Simulation summary

[HSE06 (relaxed in HSE06) + transition-state theory with r2SCAN prefactors] interstitial H in amorphous InGaZnO4 (cooled at 3 K/ps), mean over samples (remark: a learned potential made the glass; the activation energy is too high, to judge by measurements): activation energy of the defect diffusion coefficient, charge +1, 100–400 °C = 1.23 eV